Calculated properties

With HSE06-D3(BJ)//r2SCAN+rVV10 with a CCSD(T) cluster correction, we obtain for the etch step (*CH2)SiF(CH3)2 + HF(g) → *CH3 + SiF2(CH3)2(g) (HF breaking the last Si-C back bond) on α-cristobalite SiO2(101) with 4.9 single silanols per nm² (1.63 nm² cell) (remark: r2SCAN+rVV10 missed its lab check on barriers) a forward barrier from the adsorbed state of 1.78 eV, a transition-state energy minus the sum of the isolated reactant energies of 1.49 eV and a reverse barrier height measured from the adsorbed product state of 3.00 eV.